Relaxed structures from a DFT study of these cases:
- HfCl4 adsorbed on a full inhibitor layer of benzoic acid (bound by PhCOOH + OH* → C7H5O2* + H2O; 5.0 per nm²) on amorphous HfO2 with 6.7 OH per nm²
- the reaction HfCl4 → HfCl3* + Cl* at a full inhibitor layer of benzoic acid (bound by PhCOOH + OH* → C7H5O2* + H2O; 5.0 per nm²) on amorphous HfO2 with 6.7 OH per nm²
- the reaction [C7H5O2]* + HfCl4 → Cl* + [C7H5O2]HfCl3* at a full inhibitor layer of benzoic acid (bound by PhCOOH + OH* → C7H5O2* + H2O; 5.0 per nm²) on amorphous HfO2 with 6.7 OH per nm²
- the reaction O-H* + HfCl4 → O-HfCl3* + HCl at a full inhibitor layer of benzoic acid (bound by PhCOOH + OH* → C7H5O2* + H2O; 5.0 per nm²) on amorphous HfO2 with 6.7 OH per nm²
- HfCl4 adsorbed on a full inhibitor layer of benzoic acid (bound by PhCOOH + OH* → C7H5O2* + H2O; 5.0 per nm²), less one molecule per cell, on amorphous HfO2 with 6.7 OH per nm²
- the reaction [C7H5O2]* + HfCl4 → Cl* + [C7H5O2]HfCl3* at a full inhibitor layer of benzoic acid (bound by PhCOOH + OH* → C7H5O2* + H2O; 5.0 per nm²), less one molecule per cell, on amorphous HfO2 with 6.7 OH per nm²
- the reaction HfCl4 → HfCl3* + Cl* at a full inhibitor layer of benzoic acid (bound by PhCOOH + OH* → C7H5O2* + H2O; 5.0 per nm²), less one molecule per cell, on amorphous HfO2 with 6.7 OH per nm²
- the reaction O-H* + HfCl4 → O-HfCl3* + HCl at a full inhibitor layer of benzoic acid (bound by PhCOOH + OH* → C7H5O2* + H2O; 5.0 per nm²), less one molecule per cell, on amorphous HfO2 with 6.7 OH per nm²

They can include metastable forms and reference structures, such as a clean host or a free molecule. Learned potentials proposed many of the starting structures, and made any amorphous part.

A slab (C35Cl4H34Hf29O68), relaxed in r2SCAN+rVV10 with the first 49 atoms held:
170
Lattice="11.0452 0 0 -0.3012 10.8186 0 0 0 35" pbc="T T F"
H 3.936 6.808 6
O 4.147 7.473 6.655
H 0.503 1.544 7.021
H 2.618 3.776 7.005
O 1.034 0.885 7.479
O 1.971 3.436 7.627
H 6.892 8.544 7.691
O 1.544 9.102 7.869
O 9.528 8.735 8.066
Hf 3.057 7.979 8.209
H 4.377 10.627 8.22
O 2.018 6.307 8.3
O 4.565 9.685 8.311
O 6.901 8.257 8.61
Hf -0.088 9.996 8.559
O 10.165 4.413 8.75
Hf 2.333 1.742 8.914
O 4.261 1.958 8.916
Hf 1.026 4.792 8.981
H 6.879 6.044 8.958
O 9.872 0.572 9.287
O 6.962 5.309 9.578
O 7.571 2.533 9.751
Hf 8.725 8.243 9.782
O 1.72 0.124 9.932
Hf 5.617 9.168 10.042
O 1.548 3.061 10.13
Hf 8.717 4.309 10.109
O 3.958 7.954 10.117
Hf 5.618 2.347 10.356
O 9.403 6.454 10.389
O 10.53 9.066 10.431
O 5.564 0.263 10.567
Hf 8.797 1.012 10.78
O 7.66 9.826 10.836
O 0.983 5.385 10.872
O 5.046 4.194 10.951
O 6.887 7.56 10.973
O 9.74 2.813 11.216
Hf 6.206 5.764 11.69
O 1.466 8.172 11.661
Hf 0.733 10.249 11.7
Hf -0.152 6.857 11.828
Hf 0.517 3.438 11.92
O 7.726 4.499 11.956
O 4.279 2.079 12.061
O 6.846 1.814 12.203
Hf 3.387 7.977 12.179
O 5.192 9.052 12.168
O 10.026 0.179 12.218
O 1.05 1.504 12.39
O 4.155 6.134 12.379
O 10.327 5.036 12.645
O 2.845 10.205 12.6
Hf 5.171 0.313 12.686
Hf 3.987 3.96 12.692
O 9.376 8.132 12.761
Hf 7.347 8.687 12.788
O 2.035 4.108 13.151
O 6.785 6.869 13.448
O 5.771 4.273 13.512
Hf 7.495 3.187 13.576
O 6.621 10.444 13.622
O 0.474 9.908 13.726
O 0.366 6.922 13.914
Hf 10.76 1.036 13.971
O 8.838 1.707 14.2
O -0.065 3.118 14.219
O 3.002 8.165 14.25
O 4.351 0.457 14.645
O 3.79 3.167 14.643
O 8.275 4.806 14.592
Hf 10.291 5.157 14.679
Hf 10.116 8.564 14.713
Hf 2.296 10.176 14.705
H 5.53 5.002 14.805
O 7.913 8.695 14.906
Hf 1.82 3.251 15.048
O 1.571 1.172 15.132
Hf 7.942 0.181 15.247
O 6.582 1.959 15.173
O 9.612 10.509 15.334
Hf 7.449 6.614 15.405
Hf 1.902 7.038 15.483
O 1.174 5.084 15.622
O 5.592 5.663 15.559
O 9.514 6.835 15.637
Hf 4.803 2.066 15.931
O 0.825 8.606 15.916
O 9.924 4.335 16.711
O 2.905 9.944 16.785
O 2.808 3.042 16.946
O 3.246 6.622 16.854
O 6.562 10.157 17.006
O 6.334 7.331 17.12
O 5.469 3.634 17.171
H 6.435 3.724 17.155
O 7.92 5.224 17.231
H 6.226 8.292 17.214
O 8.175 1.053 17.348
H 0.923 1.553 17.492
C 9.076 4.791 17.528
Hf 4.872 5.772 17.475
O 4.415 0.833 17.552
C 3.389 10.613 17.731
C 7.442 0.144 17.828
C 2.702 3.473 18.173
H 0.46 5.485 18.365
C 0.943 1.763 18.555
O 3.31 4.48 18.562
H 1.99 8.481 18.598
C 9.524 4.897 18.949
H 10.43 0.366 19
C 1.833 2.707 19.075
C 3.084 10.248 19.126
C 10.833 5.309 19.199
H 6.026 8.87 19.172
C 6.959 10.814 19.282
C 0.087 1.084 19.406
O 5.771 5.126 19.396
C 2.309 9.123 19.409
O 4.521 6.911 19.46
H 8.161 1.901 19.694
H 7.636 4.367 19.805
C 6.37 9.669 19.814
H 4.419 1.135 19.918
C 8.659 4.648 20.011
C 7.692 1.024 20.125
C 5.091 5.958 20.071
C 3.816 0.267 20.157
C 1.889 2.937 20.449
C 0.223 5.477 20.505
H 1.247 5.785 20.69
Cl 9.591 8.691 20.715
C 1.967 8.85 20.723
C 0.133 1.33 20.774
H 2.6 3.659 20.834
H 1.374 7.974 20.95
C 6.222 9.547 21.187
C 1.042 2.244 21.296
C 9.112 4.774 21.318
H 10.504 0.803 21.436
C 7.519 0.908 21.494
H 5.998 3.88 21.478
C 4.918 5.729 21.523
C 3.161 10.81 21.466
C 10.416 5.189 21.566
H 5.764 8.657 21.599
C 2.384 9.694 21.748
H 3.758 7.497 21.826
C 6.635 10.576 22.027
H 7.853 1.706 22.149
C 5.453 4.577 22.103
H 8.445 4.554 22.145
H 3.785 0.651 22.262
C 4.182 6.621 22.299
H 1.082 2.418 22.365
H 10.78 5.254 22.584
H 2.106 9.476 22.774
Hf 9.472 8.518 22.999
H 6.489 10.488 23.098
C 5.262 4.331 23.455
C 3.996 6.374 23.653
Cl 7.647 7.31 23.732
H 5.675 3.435 23.906
Cl 0.339 7.571 23.9
Cl 9.478 10.6 24.013
C 4.537 5.23 24.231
H 3.427 7.072 24.256
H 4.389 5.037 25.287

A slab (C35H34Hf28O68), relaxed in r2SCAN+rVV10 with the first 49 atoms held:
165
Lattice="11.0452 0 0 -0.3012 10.8186 0 0 0 32.5" pbc="T T F"
H 3.936 6.808 6
O 4.147 7.473 6.655
H 0.503 1.544 7.021
H 2.618 3.776 7.005
O 1.034 0.885 7.479
O 1.971 3.436 7.627
H 6.892 8.544 7.691
O 1.544 9.102 7.869
O 9.528 8.735 8.066
Hf 3.057 7.979 8.209
H 4.377 10.627 8.22
O 2.018 6.307 8.3
O 4.565 9.685 8.312
O 6.901 8.257 8.61
Hf -0.088 9.996 8.559
O 10.165 4.413 8.75
Hf 2.333 1.742 8.914
O 4.261 1.958 8.916
Hf 1.026 4.792 8.981
H 6.879 6.044 8.958
O 9.872 0.572 9.287
O 6.962 5.309 9.578
O 7.571 2.533 9.751
Hf 8.725 8.243 9.782
O 1.72 0.124 9.932
Hf 5.617 9.168 10.042
O 1.548 3.061 10.13
Hf 8.717 4.309 10.109
O 3.958 7.954 10.117
Hf 5.618 2.347 10.356
O 9.403 6.454 10.389
O 10.53 9.066 10.431
O 5.564 0.263 10.567
Hf 8.797 1.012 10.78
O 7.66 9.826 10.836
O 0.983 5.385 10.872
O 5.046 4.194 10.951
O 6.887 7.56 10.973
O 9.74 2.813 11.216
Hf 6.206 5.764 11.69
O 1.466 8.172 11.661
Hf 0.733 10.249 11.7
Hf -0.152 6.857 11.828
Hf 0.517 3.438 11.92
O 7.726 4.499 11.956
O 4.279 2.079 12.061
O 6.846 1.814 12.203
Hf 3.387 7.977 12.179
O 5.192 9.052 12.168
O 10.025 0.177 12.22
O 1.05 1.5 12.389
O 4.151 6.132 12.38
O 10.328 5.034 12.645
O 2.847 10.207 12.599
Hf 5.174 0.317 12.688
Hf 3.989 3.959 12.697
O 9.378 8.128 12.761
Hf 7.349 8.69 12.787
O 2.038 4.098 13.157
O 6.779 6.874 13.448
O 5.774 4.278 13.507
Hf 7.497 3.185 13.575
O 6.618 10.443 13.63
O 0.475 9.906 13.727
O 0.365 6.915 13.913
Hf 10.763 1.036 13.972
O 8.841 1.706 14.199
O -0.06 3.114 14.214
O 2.998 8.17 14.247
O 4.346 0.475 14.643
O 8.272 4.809 14.588
O 3.796 3.186 14.667
Hf 10.286 5.141 14.678
Hf 10.116 8.561 14.716
Hf 2.302 10.18 14.696
H 5.55 4.99 14.795
O 7.921 8.698 14.899
O 1.569 1.172 15.138
O 6.566 1.968 15.147
Hf 1.824 3.246 15.059
Hf 7.95 0.181 15.25
O 9.616 10.51 15.342
Hf 7.449 6.617 15.399
Hf 1.891 7.029 15.464
O 1.161 5.071 15.623
O 5.623 5.633 15.565
O 9.516 6.829 15.638
O 0.821 8.597 15.922
Hf 4.814 2.076 15.951
O 9.905 4.292 16.703
O 3.247 6.536 16.787
O 2.92 9.943 16.764
O 2.819 3.007 16.983
H 6.474 3.73 17.143
O 6.334 7.324 17.098
O 6.769 10.157 17.109
O 5.51 3.62 17.22
O 7.922 5.202 17.246
O 8.152 1.232 17.271
H 6.28 8.264 17.322
O 4.505 0.77 17.546
H 0.92 1.547 17.537
C 9.121 4.873 17.506
Hf 4.875 5.756 17.467
C 3.401 10.607 17.715
C 7.538 0.289 17.841
H 0.623 5.44 18.012
C 2.688 3.493 18.189
H 1.476 8.911 18.462
C 0.841 1.87 18.57
O 3.344 4.473 18.573
C 9.69 5.295 18.821
C 0.004 5.601 18.887
H 10.247 0.567 18.997
C 1.713 2.838 19.074
C 2.966 10.318 19.095
O 4.474 7.105 19.235
C 7.369 0.275 19.303
C 1.895 9.449 19.306
C 10.924 1.312 19.394
H 7.533 2.412 19.442
H 6.893 8.952 19.445
O 5.749 5.35 19.503
H 7.818 5.29 19.859
C 8.877 5.497 19.936
H 4.629 0.906 19.977
C 7.394 1.488 19.993
C 5.114 6.329 20.005
C 6.907 9.89 19.99
C 0.548 6.117 20.054
H 1.601 6.375 20.082
C 3.811 0.221 20.16
C 1.628 3.223 20.413
C 1.343 9.343 20.573
C 10.837 1.706 20.724
H 0.48 8.71 20.729
H 2.314 3.973 20.786
C 9.433 5.972 21.117
C 0.67 2.657 21.235
C 10.788 6.286 21.176
H 3.781 8.219 21.324
C 3.274 0.085 21.431
H 10.083 1.264 21.365
C 7.226 1.495 21.369
C 6.793 9.902 21.373
C 5.09 6.536 21.469
C 1.877 10.071 21.632
H 7.227 2.437 21.905
H 6.389 4.886 21.876
H 6.698 8.969 21.914
H 8.803 6.119 21.989
C 4.327 7.574 22
C 7.087 0.294 22.059
H 0.173 6.67 22.096
H 3.691 0.653 22.254
H 0.6 2.962 22.272
C 5.814 5.693 22.313
H 1.425 9.999 22.615
H 6.975 0.3 23.138
C 4.288 7.77 23.373
C 5.779 5.897 23.685
H 3.696 8.58 23.783
C 5.015 6.934 24.215
H 6.341 5.247 24.346
H 4.984 7.086 25.288

A slab (C35Cl3H33Hf29O68), relaxed in r2SCAN+rVV10 with the first 49 atoms held:
168
Lattice="11.0452 0 0 -0.3012 10.8186 0 0 0 35" pbc="T T F"
H 3.936 6.808 6
O 4.147 7.473 6.655
H 0.503 1.544 7.021
H 2.618 3.776 7.005
O 1.034 0.885 7.479
O 1.971 3.436 7.627
H 6.892 8.544 7.691
O 1.544 9.102 7.869
O 9.528 8.735 8.066
Hf 3.057 7.979 8.209
H 4.377 10.627 8.22
O 2.018 6.307 8.3
O 4.565 9.685 8.311
O 6.901 8.257 8.61
Hf -0.088 9.996 8.559
O 10.165 4.413 8.75
Hf 2.333 1.742 8.914
O 4.261 1.958 8.916
Hf 1.026 4.792 8.981
H 6.879 6.044 8.958
O 9.872 0.572 9.287
O 6.962 5.309 9.578
O 7.571 2.533 9.751
Hf 8.725 8.243 9.782
O 1.72 0.124 9.932
Hf 5.617 9.168 10.042
O 1.548 3.061 10.13
Hf 8.717 4.309 10.109
O 3.958 7.954 10.117
Hf 5.618 2.347 10.356
O 9.403 6.454 10.389
O 10.53 9.066 10.431
O 5.564 0.263 10.567
Hf 8.797 1.012 10.78
O 7.66 9.826 10.836
O 0.983 5.385 10.872
O 5.046 4.194 10.951
O 6.887 7.56 10.973
O 9.74 2.813 11.216
Hf 6.206 5.764 11.69
O 1.466 8.172 11.661
Hf 0.733 10.249 11.7
Hf -0.152 6.857 11.828
Hf 0.517 3.438 11.92
O 7.726 4.499 11.956
O 4.279 2.079 12.061
O 6.846 1.814 12.203
Hf 3.387 7.977 12.179
O 5.192 9.052 12.168
O 10.03 0.187 12.221
O 1.056 1.508 12.392
O 4.147 6.133 12.373
O 10.323 5.013 12.641
O 2.863 10.214 12.597
Hf 5.193 0.319 12.668
Hf 4.021 3.953 12.723
O 9.349 8.132 12.702
Hf 7.325 8.687 12.793
O 2.069 4.06 13.17
O 6.734 6.867 13.48
Hf 7.468 3.207 13.6
O 5.77 4.333 13.562
O 6.618 10.46 13.605
O 0.483 9.928 13.707
O 0.372 6.908 13.869
Hf 10.772 1.059 13.972
O 8.838 1.732 14.184
O 2.992 8.158 14.242
O -0.038 3.115 14.267
O 8.28 4.77 14.64
Hf 10.086 8.597 14.636
O 4.383 0.428 14.68
O 3.857 3.093 14.685
Hf 10.305 5.15 14.675
Hf 2.298 10.163 14.664
O 7.92 8.745 14.878
Hf 1.87 3.25 15.069
H 5.479 4.898 15.147
Hf 7.96 0.206 15.227
O 1.616 1.176 15.157
O 6.576 1.967 15.207
O 9.63 10.533 15.297
Hf 7.449 6.591 15.413
O 9.477 6.864 15.464
Hf 1.864 7.056 15.479
O 1.207 5.088 15.577
O 0.716 8.574 15.858
Hf 4.799 1.918 15.983
O 5.724 5.315 16.007
O 6.099 7.683 16.718
O 2.838 9.747 16.671
O 9.965 4.599 16.798
H 6.142 8.661 16.827
O 3.107 6.68 16.933
O 6.418 10.276 16.943
O 3.007 3.238 16.974
O 8.136 5.789 17.302
O 8.384 0.795 17.358
H 0.819 2.097 17.432
O 3.982 0.77 17.542
C 9.301 5.363 17.558
Hf 4.892 6.304 17.625
C 2.886 10.597 17.608
H 0.549 9.287 17.721
H 0.839 5.924 17.818
C 7.25 10.784 17.803
Cl 6.093 2.641 18.24
C 2.862 3.709 18.164
C 0.695 2.562 18.406
O 3.775 4.478 18.623
C 0.771 9.813 18.639
H 9.825 1.684 18.699
C 0.281 6.192 18.705
C 9.967 5.896 18.771
H 6.987 8.264 18.813
C 1.982 10.499 18.759
C 1.696 3.38 18.945
O 6.124 5.612 19.031
C 10.599 2.3 19.132
C 7.259 10.37 19.216
O 4.254 7.394 19.471
C 7.118 9.027 19.57
H 9.962 9.323 19.59
H 1.948 7.107 19.666
C -0.137 9.843 19.684
C 0.915 6.807 19.772
C 2.58 0.379 19.929
H 7.898 1.55 19.923
H 8.19 6.001 19.94
C 9.251 6.198 19.926
H 3.508 0.927 20.006
C 7.795 0.512 20.204
C 1.544 3.913 20.234
Hf 5.477 4.228 20.152
C 10.466 2.823 20.416
H 2.307 4.558 20.639
C 4.221 6.995 20.667
H 4.469 9.68 20.659
C 7.21 8.656 20.903
C 0.175 10.512 20.862
C 1.687 0.364 20.987
H 9.573 2.615 20.991
C 0.417 3.613 20.972
O 4.396 5.772 21.018
C 9.914 6.713 21.032
C 0.219 7.033 20.953
H 7.104 7.612 21.172
C 7.851 0.136 21.536
Cl 4.16 2.73 21.593
Cl 7.346 4.018 21.607
C 4.164 9.296 21.623
H 10.508 10.52 21.679
H 0.725 7.486 21.798
C 3.962 7.927 21.779
H 1.932 0.901 21.895
C 7.418 9.615 21.886
H 0.298 4.022 21.967
H 9.367 6.891 21.951
H 7.989 0.894 22.298
H 4.511 0.385 22.593
C 4.024 10.144 22.712
H 7.458 9.319 22.928
C 3.584 7.412 23.026
H 3.44 6.345 23.134
C 3.637 9.632 23.944
C 3.404 8.267 24.099
H 3.518 10.301 24.79
H 3.098 7.871 25.06

A slab (C35H34Hf28O68), relaxed in r2SCAN+rVV10 with the first 49 atoms held:
165
Lattice="11.0452 0 0 -0.3012 10.8186 0 0 0 32.5" pbc="T T F"
H 3.936 6.808 6
O 4.147 7.473 6.655
H 0.503 1.544 7.021
H 2.618 3.776 7.005
O 1.034 0.885 7.479
O 1.971 3.436 7.627
H 6.892 8.544 7.691
O 1.544 9.102 7.869
O 9.528 8.735 8.066
Hf 3.057 7.979 8.209
H 4.377 10.627 8.22
O 2.018 6.307 8.3
O 4.565 9.685 8.312
O 6.901 8.257 8.61
Hf -0.088 9.996 8.559
O 10.165 4.413 8.75
Hf 2.333 1.742 8.914
O 4.261 1.958 8.916
Hf 1.026 4.792 8.981
H 6.879 6.044 8.958
O 9.872 0.572 9.287
O 6.962 5.309 9.578
O 7.571 2.533 9.751
Hf 8.725 8.243 9.782
O 1.72 0.124 9.932
Hf 5.617 9.168 10.042
O 1.548 3.061 10.13
Hf 8.717 4.309 10.109
O 3.958 7.954 10.117
Hf 5.618 2.347 10.356
O 9.403 6.454 10.389
O 10.53 9.066 10.431
O 5.564 0.263 10.567
Hf 8.797 1.012 10.78
O 7.66 9.826 10.836
O 0.983 5.385 10.872
O 5.046 4.194 10.951
O 6.887 7.56 10.973
O 9.74 2.813 11.216
Hf 6.206 5.764 11.69
O 1.466 8.172 11.661
Hf 0.733 10.249 11.7
Hf -0.152 6.857 11.828
Hf 0.517 3.438 11.92
O 7.726 4.499 11.956
O 4.279 2.079 12.061
O 6.846 1.814 12.203
Hf 3.387 7.977 12.179
O 5.192 9.052 12.168
O 10.032 0.18 12.217
O 1.052 1.509 12.397
O 4.152 6.132 12.378
O 2.848 10.204 12.593
Hf 5.182 0.318 12.683
Hf 3.989 3.957 12.699
O 10.34 5.034 12.663
O 9.379 8.132 12.757
Hf 7.352 8.697 12.776
O 2.035 4.097 13.165
O 6.785 6.876 13.431
O 5.772 4.276 13.511
Hf 7.495 3.188 13.581
O 6.626 10.449 13.611
O 0.48 9.909 13.726
O 0.365 6.918 13.921
Hf 10.768 1.038 13.979
O 8.842 1.704 14.185
O 2.994 8.158 14.247
O -0.067 3.115 14.257
O 4.359 0.458 14.637
O 8.285 4.795 14.591
O 3.798 3.161 14.658
Hf 10.286 5.152 14.7
Hf 10.122 8.564 14.713
Hf 2.31 10.172 14.684
H 5.524 5.01 14.802
O 7.91 8.717 14.896
O 1.585 1.172 15.147
Hf 1.826 3.252 15.067
Hf 7.952 0.185 15.238
O 6.571 1.951 15.162
O 9.622 10.51 15.335
Hf 7.43 6.644 15.382
O 5.578 5.686 15.54
Hf 1.902 7.028 15.495
O 1.155 5.077 15.64
O 9.498 6.845 15.624
Hf 4.802 2.049 15.946
O 0.818 8.592 15.928
O 2.975 9.885 16.714
O 9.877 4.421 16.872
O 3.249 6.592 16.858
O 2.823 3.072 16.977
H 6.455 3.718 17.132
O 7.832 5.313 17.136
O 6.3 7.403 17.06
O 6.695 10.294 17.107
O 8.296 1.231 17.245
O 5.488 3.627 17.155
H 6.181 8.346 17.234
Hf 4.899 5.771 17.47
O 4.379 0.796 17.581
H 1.073 1.466 17.584
C 8.99 4.986 17.559
C 3.405 10.534 17.7
C 7.595 0.364 17.83
C 2.767 3.486 18.211
H 1.881 8.439 18.312
C 1.102 1.685 18.646
O 3.4 4.476 18.604
H 8.089 7.166 18.745
C 9.298 5.411 18.958
H 10.709 0.176 19.134
C 1.934 2.695 19.136
C 3.065 10.061 19.055
C 2.213 8.963 19.196
C 7.48 0.359 19.298
O 5.985 5.184 19.346
H 8.24 2.36 19.446
H 10.565 3.751 19.438
C 8.756 6.62 19.403
O 4.72 6.967 19.388
H 6.377 9.18 19.438
C 0.314 0.952 19.52
C 10.14 4.681 19.793
C 7.881 1.5 19.999
C 5.44 6.118 20.004
C 6.711 10.056 19.983
H 4.457 0.796 20.058
C 3.502 10.76 20.182
C 1.991 2.951 20.507
C 1.783 8.579 20.456
H 1.115 7.732 20.561
C 9.071 7.106 20.662
C 0.374 1.207 20.886
H 2.646 3.736 20.866
H 8.663 8.054 20.993
C 10.414 5.149 21.075
C 7.813 1.518 21.382
C 1.219 2.199 21.377
C 6.672 10.072 21.371
C 3.075 10.367 21.441
H 7.14 4.679 21.467
C 5.625 6.185 21.47
C 9.891 6.363 21.506
H 10.811 0.623 21.567
C 2.207 9.286 21.576
H 0.006 4.569 21.73
H 4.151 7.709 21.725
H 8.12 2.405 21.924
H 6.319 9.199 21.907
C 7.368 0.39 22.068
C 6.556 5.35 22.085
C 4.864 7.071 22.23
H 3.709 0.096 22.315
H 1.274 2.382 22.445
H 10.118 6.729 22.501
H 1.863 8.991 22.562
H 7.325 0.398 23.152
C 6.729 5.408 23.46
C 5.034 7.12 23.607
H 7.462 4.77 23.941
C 5.968 6.291 24.221
H 4.441 7.806 24.201
H 6.103 6.333 25.296

A slab (C35H34Hf28O68), relaxed in r2SCAN+rVV10 with the first 49 atoms held:
165
Lattice="11.0452 0 0 -0.3012 10.8186 0 0 0 32.5" pbc="T T F"
H 3.936 6.808 6
O 4.147 7.473 6.655
H 0.503 1.544 7.021
H 2.618 3.776 7.005
O 1.034 0.885 7.479
O 1.971 3.436 7.627
H 6.892 8.544 7.691
O 1.544 9.102 7.869
O 9.528 8.735 8.066
Hf 3.057 7.979 8.209
H 4.377 10.627 8.22
O 2.018 6.307 8.3
O 4.565 9.685 8.312
O 6.901 8.257 8.61
Hf -0.088 9.996 8.559
O 10.165 4.413 8.75
Hf 2.333 1.742 8.914
O 4.261 1.958 8.916
Hf 1.026 4.792 8.981
H 6.879 6.044 8.958
O 9.872 0.572 9.287
O 6.962 5.309 9.578
O 7.571 2.533 9.751
Hf 8.725 8.243 9.782
O 1.72 0.124 9.932
Hf 5.617 9.168 10.042
O 1.548 3.061 10.13
Hf 8.717 4.309 10.109
O 3.958 7.954 10.117
Hf 5.618 2.347 10.356
O 9.403 6.454 10.389
O 10.53 9.066 10.431
O 5.564 0.263 10.567
Hf 8.797 1.012 10.78
O 7.66 9.826 10.836
O 0.983 5.385 10.872
O 5.046 4.194 10.951
O 6.887 7.56 10.973
O 9.74 2.813 11.216
Hf 6.206 5.764 11.69
O 1.466 8.172 11.661
Hf 0.733 10.249 11.7
Hf -0.152 6.857 11.828
Hf 0.517 3.438 11.92
O 7.726 4.499 11.956
O 4.279 2.079 12.061
O 6.846 1.814 12.203
Hf 3.387 7.977 12.179
O 5.192 9.052 12.168
O 10.033 0.18 12.217
O 1.052 1.509 12.398
O 4.152 6.131 12.378
O 2.849 10.204 12.594
Hf 5.181 0.317 12.682
Hf 3.989 3.957 12.698
O 10.34 5.034 12.663
O 9.378 8.132 12.758
Hf 7.351 8.696 12.777
O 2.036 4.096 13.165
O 6.784 6.875 13.432
O 5.772 4.276 13.512
Hf 7.495 3.188 13.58
O 6.625 10.449 13.613
O 0.481 9.909 13.726
O 0.365 6.919 13.921
Hf 10.768 1.039 13.979
O 8.842 1.705 14.184
O 2.996 8.158 14.248
O -0.067 3.116 14.259
O 4.36 0.457 14.637
O 8.285 4.796 14.592
O 3.797 3.162 14.66
Hf 10.287 5.153 14.7
Hf 10.121 8.564 14.712
Hf 2.309 10.171 14.685
H 5.523 5.011 14.803
O 7.91 8.715 14.897
O 1.584 1.172 15.147
Hf 1.826 3.251 15.067
Hf 7.953 0.187 15.237
O 6.573 1.951 15.163
O 9.622 10.509 15.333
Hf 7.43 6.643 15.383
O 5.575 5.687 15.541
Hf 1.903 7.029 15.495
O 1.157 5.078 15.64
O 9.499 6.845 15.626
Hf 4.803 2.049 15.944
O 0.819 8.592 15.928
O 2.968 9.895 16.717
O 9.878 4.421 16.872
O 3.248 6.598 16.861
O 2.815 3.067 16.979
H 6.45 3.715 17.146
O 7.832 5.311 17.137
O 6.3 7.401 17.062
O 6.7 10.299 17.11
O 8.307 1.232 17.242
O 5.484 3.627 17.154
H 6.18 8.346 17.23
Hf 4.896 5.772 17.47
O 4.385 0.799 17.583
H 1.076 1.451 17.602
C 8.991 4.987 17.559
C 3.406 10.541 17.702
C 7.607 0.366 17.83
C 2.764 3.484 18.212
H 1.871 8.456 18.318
O 3.395 4.477 18.6
C 1.11 1.675 18.663
H 8.074 7.158 18.749
C 9.3 5.413 18.958
C 1.939 2.692 19.144
C 3.071 10.067 19.059
H 10.728 0.16 19.171
C 2.213 8.974 19.203
C 7.5 0.358 19.298
O 5.98 5.178 19.342
H 10.589 3.769 19.433
C 8.747 6.617 19.406
O 4.722 6.965 19.395
H 6.373 9.189 19.434
C 0.331 0.943 19.546
H 8.286 2.348 19.452
C 10.152 4.693 19.79
C 7.917 1.491 20.002
C 5.439 6.111 20.005
C 6.718 10.059 19.982
H 4.481 0.791 20.058
C 3.522 10.759 20.184
C 2 2.957 20.513
C 1.793 8.587 20.464
H 1.122 7.742 20.572
C 9.061 7.105 20.665
C 0.395 1.207 20.91
H 2.651 3.749 20.864
H 8.645 8.05 20.997
C 10.425 5.162 21.071
C 7.852 1.505 21.385
C 1.235 2.207 21.392
C 6.68 10.072 21.37
C 3.103 10.364 21.445
H 7.115 4.635 21.458
C 5.626 6.168 21.471
C 9.888 6.368 21.506
H 10.839 0.624 21.598
C 2.231 9.288 21.583
H 0.028 4.591 21.723
H 4.179 7.714 21.737
H 8.175 2.386 21.929
H 6.316 9.203 21.903
C 7.392 0.383 22.069
C 6.545 5.314 22.081
C 4.883 7.061 22.237
H 3.747 0.088 22.318
H 1.291 2.399 22.457
H 10.115 6.734 22.501
H 1.894 8.992 22.571
H 7.352 0.388 23.153
C 6.722 5.363 23.455
C 5.057 7.102 23.614
H 7.444 4.71 23.931
C 5.977 6.255 24.222
H 4.477 7.795 24.212
H 6.116 6.289 25.297
